Computed values

With r²SCAN, we obtain for Sc4Pd2Ga [R-3m] a resistivity times mean free path along worst axis of 20.7 ×10⁻¹⁶ Ω m². With r2SCAN+rVV10, we obtain for monoclinic SrMgI₄ [P2/m, monoclinic] a field gradient Vzz (Sr) of -2.50 ×10²¹ V/m², a field gradient's asymmetry (Sr) of 0.20, a quadrupole coupling size (Sr) of 18.4 MHz, a highest NQR line (Sr) of 3.06 MHz, a field gradient Vzz (Mg) of 0.188 ×10²¹ V/m² and a field gradient's asymmetry (Mg) of 0.46. With r²SCAN, we obtain for tetragonal PbZrO₃ (lead zirconate) [I4/mcm, tetragonal] a r2SCAN gap without the coupling of 2.56 eV. Calculations on triclinic CsPb₂NiCl₈ [P1̄, triclinic] with r2SCAN+U+rVV10 yield a magnetic moment of 0.09 μB/atom. Calculations on hexagonal BaMgGa₄ [P6/mmm, hexagonal] with r²SCAN yield a plasma frequency of 5.90 eV, a rms Fermi velocity of 7.90 ×10⁵ m/s, a resistivity times mean free path of 12.2 ×10⁻¹⁶ Ω m², a lowest plasma frequency of 3.49 eV, a highest plasma frequency of 6.80 eV and a resistivity times mean free path along best axis of 9.60 ×10⁻¹⁶ Ω m². Calculations on FrK2Ho(PO4)2 [P-3m1] with r2SCAN shifted to the HSE06 gap (remark: 4f levels left out) yield an onset of direct absorption at 1 per μm of 7.20 eV, a calculated onset above band gap of 0.61 eV, an onset of direct absorption at 10 per μm of 7.77 eV, a direct absorption at 589 nm of 0.00 per μm and an efficiency of an ideal solar cell 0.5 μm thick by direct absorption of 0.0 %. Calculations on monoclinic Ag₂ZrS₃ [Cc, monoclinic] with HSE yield a calculated least direct gap of 1.71 eV and a calculated band gap with spin-orbit coupling of 1.48 eV. Calculations on tetragonal Y₅AuTe₄ [I4/m, tetragonal] with r2SCAN+rVV10 yield a volume of 28.6 Å³/atom. Calculations on tetragonal BaAg₂Se₂ [I4/mmm, tetragonal] with r2SCAN+rVV10 yield an electrons per atom (filled shells, Ag 4d) of 9.9, a band centre from the valence band top (filled shells, Ag 4d) of -3.66 eV, an electrons per atom (filled shells, Ba 5p) of 6.0, a band centre from the valence band top (filled shells, Ba 5p) of -13.17 eV, an electrons per atom (filled shells, Se 4p) of 5.2 and a band centre from the valence band top (filled shells, Se 4p) of -2.40 eV. With r²SCAN, we obtain for orthorhombic Sc₅In₂Si₂ [Cmce, orthorhombic] a nearest neighbours (Si–Si) of 2.50 Å, a nearest neighbours (Sc–Si) of 2.70 Å and a nearest neighbours (Sc–In) of 2.96 Å. Calculations on monoclinic C₁₃H₆O₄S₅ [Cm, monoclinic] with r2SCAN+rVV10 yield a gap slope with pressure of -117 meV/GPa, a calculated gap slope with log volume of 1.39 eV, a calculated least direct gap slope with log volume of 1.58 eV and a hydrostatic bulk modulus of 11.9 GPa. With r2SCAN+U, we obtain for trigonal Ba₃AgFe₂O₉ [P3̄m1, trigonal] a mean Bader charge (Ag) of 1.27 e, a mean Bader charge (Ba) of 1.60 e, a mean Bader charge (Fe) of 1.92 e and a mean Bader charge (O) of -1.10 e.